According to AM05, As2BaCuSr (space group Cmc2_1) has a density of states within about 0.2 eV of the Fermi energy of 0.631 states/eV per atom.
According to DFT (LDA), AlAuGa2Ir2Ti3 (space group Amm2) has a density of states within about 0.2 eV of the Fermi energy of 0.459 states/eV per atom.